DFT results

Hf2Sn2PtSe10 in P3m1 was studied in rev-vdW-DF2, where its lattice parameter a equals 3.787 Å, its cell length c equals 29.99 Å, its ρ equals 7.040 g/cm3 and its average distance from each atom to its closest neighbor equals 2.670 Å.

CsKPtF6 in F-43m (+1% uniaxial strain parallel to [111]) was studied in PET-MAD-S 1.6 (machine-learned potential), where its average volume per atom equals 18.5 Å³ per atom.

Within PBEsol, rhombohedral perovskite rubidium germanium iodide (-1.5% (10-10) biaxial strain) is found to have a mean in-plane stress σ_∥ (positive = tensile) of -0.542 GPa.

Within MACE-MPA-0 (machine-learned potential), Ta7W in Im-3m is found to have an average volume per atom of 17.9 Å³ per atom.